Simulation summary

HSE06 on r²SCAN geometries gives an O atom (bonded to 2 In and 1 Zn; 3.48 Å from the defect) at interstitial H (charge +1; as a hydroxyl; nearest metals Zn at 2.4 Å, In at 2.6 Å, In at 2.7 Å, Ga at 2.9 Å and In at 3.4 Å) in amorphous InGaZnO4 of low density (5.53 g/cm³) (remark: such values missed their lab check; a learned potential made the glass; includes a lasting rearrangement of the glass) a C_Q (e²qQ/h) of ¹⁷O of 5.61 MHz.